First-principles data

When RhTe (Fm$\bar{3}$m, cubic) is calculated with WC+SOC, the electronic density of states near the Fermi level (within about 0.2 eV) is 0.742 states/eV per atom.
When ZrPtP2Cl2 (P2/m) is calculated with r²SCAN, the electronic density of states near the Fermi level (within about 0.2 eV) is 0.246 states/eV per atom.
We ran PBE on Hf$_3$Zr$_2$C$_2$N$_3$ (R3m, rhombohedral) ((0001) plane strained biaxially by -1.6%) and found that its electronic density of states near the Fermi level (within about 0.2 eV) is 0.237 states/eV per atom, its strain energy per atom is 10.54 meV/atom and its avg. in-plane stress (+ = tension) is -8.563 GPa.
When Cu$_2$CdSiO$_4$ (P$\bar{3}$m1, trigonal) is calculated with LDA+U, the electronic density of states near the Fermi level (within about 0.2 eV) is 0.351 states/eV per atom.
We ran LDA on FeNiGe (P63/mmc) and found that its electronic density of states near the Fermi level (within about 0.2 eV) is 1.112 states/eV per atom, its spin polarization P close to the Fermi level is -50.51 % and its largest local spin magnetic moment μ$_{spin}$ is 1.528 Bohr magnetons.
We ran PBE on GeSn5 (P3m1) (remark: doubtful) and found that its electronic density of states near the Fermi level (within about 0.2 eV) is 0.075 states/eV per atom.
When beta′-NbRu is calculated with revPBE+SOC, the electronic density of states near the Fermi level (within about 0.2 eV) is 1.220 states/eV per atom and the mean carrier speed at the Fermi energy is 4.424 10⁵ m/s.
We ran PBE on Ga$_3$Al$_2$NSb$_4$ (Imm2, orthorhombic) and found that its electronic density of states near the Fermi level (within about 0.2 eV) is 0.132 states/eV per atom.
When ScMg$_3$ (Pm$\bar{3}$m, cubic) is calculated with PBE, the electronic density of states near the Fermi level (within about 0.2 eV) is 0.915 states/eV per atom and the mean carrier speed at the Fermi energy is 4.306 10⁵ m/s.
When Fe (Fm-3m) is calculated with rev-vdW-DF2 (remark: doubtful), the electronic density of states near the Fermi level (within about 0.2 eV) is 1.672 states/eV per atom, the mean carrier speed at the Fermi energy is 3.693 10⁵ m/s, the G$_H$ is 184.0 GPa, the Young's modulus (Voigt–Reuss–Hill average) is 458.3 GPa, the C$_{11}$ is 448.0 GPa and the C$_{12}$ is 225.7 GPa. Experiment gives Fe (Im-3m) a shear modulus of 81.4 GPa (293 K) and a Young's modulus of 207 GPa (ingot iron).
When CsCl-type GdCd is calculated with PBEsol, the electronic density of states near the Fermi level (within about 0.2 eV) is 1.101 states/eV per atom, the mean carrier speed at the Fermi energy is 2.980 10⁵ m/s, the spin polarization P close to the Fermi level is 9.16 % and the largest local spin magnetic moment μ$_{spin}$ is 6.955 Bohr magnetons.
We ran r²SCAN on TaCrAlC (P63mc) and found that its electronic density of states near the Fermi level (within about 0.2 eV) is 0.493 states/eV per atom.